{"compound": "Sn6H16O4P2", "space_group": "P-1", "system": "(100) biaxial strain, ε = -0.75%", "method": "HSE06+D3", "volume [Å³/atom]": 16.2}